Calculations on tetragonal PbSn4S5 in I4/mmm with PBEsol yield a ΔE_f of -0.47 eV per atom.